DFT results

[r2SCAN] orthorhombic Ce₂Ni₂Sn in #71, (010)-oriented surface, 8.6 Å thick (remark: doubtful): E_vac − EF = 3.89 eV
[SevenNet-l3i5 (machine-learned potential)] monoclinic BaPbHfZrO₆ in #8: average volume per atom = 15.1 Å3/atom
[r2SCAN+D3(BJ)-ATM] trigonal Bi₅SbS₄Te₅ in #156, P-for-S substitution (site 2 of 4), 8.33% P-doped: calculated largest energy gap near the Fermi level = 0.735 eV, calculated energy of the lowest unoccupied state relative to the highest occupied state = 0.000 eV
[HSE06] monoclinic ordered Ge₀.₅₆₂₅Si₀.₄₃₇₅ in #8, neutral Ge vacancy (site 3 of 9), 48-atom simulation cell: calculated largest energy gap near the Fermi level = 0.336 eV, calculated energy of the lowest unoccupied state relative to the highest occupied state = 0.000 eV
[PBEsol+DMFT] orthorhombic FeRuCo₈Cu₆ in #69: maximum dynamically screened moment of a d shell in the paramagnetic state = 2.397 Bohr magnetons, maximum equal-time d-shell moment = 2.666 Bohr magnetons
[PBEsol] monoclinic Sc₂NO in #15, (001)-oriented surface, 8.9 Å thick: E_vac − EF = 1.63 eV
[HSE12] Fe5Pt2Pd2Ni in P4mm, (110) surface, 7.5 Å film (remark: doubtful): E_vac − EF = 4.52 eV
[r2SCAN] tetragonal LaSbO₄ (lanthanum orthoantimonate) in #88: calculated Eg = 3.40 eV